Computed values

| crystal | space group | case | functional | result |
|---|---|---|---|---|
| BiSb3SiTe3 | P-31m | no spin | r²SCAN+rVV10 | density 6.02 g/cm³; cohesive energy 3.02 eV/atom; states at Fermi level 0.006 per eV per atom |
| HgCd2 | I4/mmm | (100) surface | r²SCAN+rVV10 | surface energy 0.70 J/m² |
| tetragonal ZnSbAsO6 | P42nm | temperature: 300 | Boltzmann equation in the hybrid HSE06 | mean lattice thermal conductivity in HSE06 at 300 K 17.0 W/(m K); lattice thermal conductivity in its worst direction at 300 K by the Boltzmann equation in HSE06 16.90 W/(m K); ratio of the best direction's lattice thermal conductivity to the worst's at 300 K by the Boltzmann equation in HSE06 1.01; mean width of the phonons, as a share of their frequency, at 300 K by the Boltzmann equation in HSE06 1.14 %; share of the lattice thermal conductivity that is tunnelling between modes at 300 K by the Boltzmann equation in HSE06 2.51 % |
| tetragonal Bi2Sb(110) slab | I4/mmm | - | r²SCAN+rVV10 | surface energy 0.38 J/m² |
| orthorhombic Cs5SiBiAs2 | Pnma | - | r²SCAN | density 4.65 g/cm³; energy above competing phases 2 meV/atom; cohesive energy 2.34 eV/atom |
| Zn2BeO3 | Imm2 | - | HSE | calculated least direct gap 3.57 eV; density 5.22 g/cm³; energy above competing phases 76 meV/atom |
| orthorhombic magnesium ditelluride | Pnnm | - | r²SCANh | calculated band gap 1.57 eV |
| hexagonal ordered Sn0.5Ge0.5C3 | P63mc | - | GGA-PBEsol | net magnetic moment 0.00 μB per atom |
| KNiO2 | C2/m | temperature: 300 | Boltzmann equation in the hybrid HSE06 | mean width of the phonons, as a share of their frequency, at 300 K by the Boltzmann equation in HSE06 3.00 %; share of the lattice thermal conductivity that is tunnelling between modes at 300 K by the Boltzmann equation in HSE06 4.95 % |
| orthorhombic Na4TeBr2 | Cmmm | - | r²SCAN | shear modulus 6 GPa; Young's modulus 15 GPa |
| tetragonal Au3Ti | I4/mmm | - | GGA-PBEsol | bulk modulus 176 GPa |
| InPF6 | R-3 | - | r²SCAN | density 3.74 g/cm³; energy above competing phases 31 meV/atom; cohesive energy 4.01 eV/atom |
| cubic Sn2Hf6O(100) slab | Fm-3m | - | r²SCAN | surface energy 1.44 J/m² |
| monoclinic Y4Ba4K8Se11SI3Br | P21/m | - | r²SCAN | bulk modulus 25 GPa |
| cubic Be3Co4Si | Im-3m | - | r²SCAN | density 6.74 g/cm³; energy above competing phases 12 meV/atom; cohesive energy 4.73 eV/atom; states at Fermi level 0.32 per eV per atom |
| tetragonal PrBa2AsS2 | I4/mmm | - | r²SCAN+rVV10 | formation energy -2.15 eV per atom |